Calculations on Li2LaInSe4 in I-42m with DFT (r2SCAN) yield a density of 5.01 g/cm³, an energy above competing phases of 61 meV/atom and a cohesive energy of 3.92 eV/atom.

With DFT (r2SCAN), we obtain for CaMgHf2O6 in Pmc2_1 a calculated least direct gap of 5.19 eV.

Calculations on In3Ga5O9N2 in P3m1 with hybrid DFT (HSE06) yield a net moment of 0.00 μB/atom.

Calculations on the (13-3) surface plane of Ca2Hf9P12 in C2/m with DFT (r2SCAN) yield a work function of 4.02 eV.

Calculations on Cs2Ni3Ge5 in R-3m with r2SCAN+rVV10 yield a density of 5.92 g/cm³, an energy above competing phases of 164 meV/atom, a cohesive energy of 3.80 eV/atom and a states at Fermi level of 0.65 per eV per atom.

With r2SCAN+rVV10, with faces that a learned potential relaxed and DFT didn't, we obtain for BaO in P6_3/mmc a formation energy of a 5 nm particle, from slabs that a learned potential relaxed and DFT didn't of -2.651 eV per atom.

Calculations on the (10-1) surface plane of Ca2Ti5O9 in P-1 (on: cation) with r2SCAN+U yield an adsorption energy of H on a metal or metalloid ion of -0.71 eV.

Calculations on Cu9Mg2GaSn4Te16 in P-42m with r2SCAN+rVV10 yield an energy of formation of -0.26 eV/atom.

With hybrid DFT (HSE06), we obtain for Zn7TlAlGe7As16 in P-4 a volume of 23.2 Å³/atom.

With DFT (r2SCAN), we obtain for Nb16CuGe4C8Se8 in R3m a net moment of 0.00 μB/atom.

With DFT (r2SCAN), we obtain for the (130) surface plane of ErCo3Si2 in Imma (no spin) a surface energy of 2.43 J/m2.

With r2SCAN+U, we obtain for triclinic FeVO4 in P-1 an energy of a vacancy of O in a face of 2.67 eV.

Calculations on Ni4Zn3Sn in Pmmn with DFT (r2SCAN) yield a volume of 12.5 Å³/atom.

Calculations on Ti4PdZnGa10 in Immm with DFT (r2SCAN) yield a bulk modulus of 121 GPa.

Calculations on Zr2TaWC3N in P3m1 with DFT (r2SCAN) yield a volume of 11.5 Å³/atom.

Calculations on L12 TiCo3 with DFT (r2SCAN) yield a density of 8.08 g/cm³, an energy above competing phases of 47 meV/atom, a cohesive energy of 4.88 eV/atom and a states at Fermi level of 0.85 per eV per atom.

With DFT (r2SCAN), we obtain for NbMo4As4 in I4/m an energy of formation of -0.41 eV/atom.

Calculations on the (100) surface plane of KAlP2 in C222_1 with DFT (r2SCAN) (remark: may be polar) yield a surface energy of 0.94 J/m2.

With r2SCAN+rVV10, we obtain for CdCoS2 in Pna2_1 a volume of 21.2 Å³/atom.

With hybrid DFT (HSE06), we obtain for K2TiO2(O2) in C2/c a calculated least direct gap of 5.09 eV.

With hybrid DFT (HSE06), we obtain for ZnBeS2 in Pmn2_1 a calculated band gap of 4.37 eV.

Calculations on Rh3Pt4As10P4 in P21/c with DFT (r2SCAN) yield an energy of formation of -0.60 eV/atom.

With DFT (r2SCAN), we obtain for CaMg6Cu6 in Immm a bulk modulus of 69 GPa.

With DFT (r2SCAN), we obtain for AgAlF6 in R-3 a shear modulus of 38 GPa and a Young's modulus of 91 GPa.

With DFT (r2SCAN), we obtain for the (0001) surface plane of Ir5Si4 in R-3m a surface energy of 0.73 J/m2.

Calculations on Cu5C3N in P3m1 with r2SCAN+rVV10 yield a shear modulus of 110 GPa and a Young's modulus of 283 GPa.

With hybrid DFT (HSE06), we obtain for KTeOF5 in P1 a calculated least direct gap of 4.86 eV and a calculated band gap with spin-orbit coupling of 4.84 eV.

With vdW-DF3-opt2, we obtain for 2H-WS2 in P63/mmc a net moment of 0.00 μB/atom.

With DFT (r2SCAN), we obtain for Mg2Pd2PtBi in P4/nmm a net moment of 0.00 μB/atom.

With DFT (r2SCAN), we obtain for CaInP12ON21 in P2_1/m an electronic permittivity by r2SCAN of 4.26.

With DFT (r2SCAN), we obtain for Cr4AlB5 in Cmcm an energy of formation of -0.39 eV/atom.

With DFT (r2SCAN), we obtain for CrHf2N4 in Pnma a volume of 10.4 Å³/atom.